| formula | space group | case | functional | remark | result |
|---|---|---|---|---|---|
| gallium monophosphide (GaP) | - | gallium-site carbon (CGa), q = -1, C displaced from the lattice site after relaxation | HSE06 hybrid DFT | from a small supercell, whose images affect the defect strongly | interatomic distance from C to each of its 3 nearest P among the neighbours of C and of its original site 1.83 Å; C–P stretching force constant for the 3 nearest P atoms among the neighbors of C and of its initial site 11.5 eV/Å²; 4th shortest C···P contact distance among P atoms adjacent to C or to its initial position 3.11 Å; C–P bond-stretching force constant (4th closest P atom among the neighbours of C and of its original site) 0.8 eV/Å² |
| zinc-blende InP | F-43m | C on In's site, charge +1 | DFT (PBEsol) | - | shortest C–P distance around C (×4) 1.99 Å; C–P bond-stretching force constant (4 nearest P neighbours) 3.8 eV/Å² |